| Compound | Space group | Case | Method | Result |
|---|---|---|---|---|
| SrHfPt | P4/nmm | (100) slab, 11.7 Å slab | r2SCAN | surface energy 1.20 J/m2 |
| MgAgCl3 | P-31m | (10-10) slab, 17.0 Å slab | r2SCAN | electron affinity 3.93 eV |